Computed values

We ran rev-vdW-DF2 on a neutral vacant bismuth site (site 2 of 2) in GeBi4Te7 [P-3m1] (36-atom simulation cell) and found that its avg. 1NN radial relaxation around the defect (+ outward, − inward) is -0.107 angstrom and its max. displacement of host atoms is 0.166 angstrom.